First-principles data

We ran r2SCAN-L on Au2S2IBr (space group P1) (remark: doubtful: it includes the strain energy of another functional's geometry) and found that its excess enthalpy over a mechanical mixture of P-1 AuSBr and P-1 AuSI is -1.074 meV atom⁻¹.